Simulation summary

compound & symmetry & theory & result \\
\hline
WNi$_{12}$Sn$_{2}$Te$_{2}$ & Amm2, No. 38 & PBEsol & volume 14 Å^3/atom \\
MnPo2 & P-3m1 & r2SCAN+rVV10 & D$_{calc}$ 9.01 g/cm3; energy above the lowest-energy combination of other phases -10 meV atom⁻¹; energy of cohesion 3.01 eV per atom; electronic density of states at the Fermi level N(E$_{F}$) 0.43 per eV per atom \\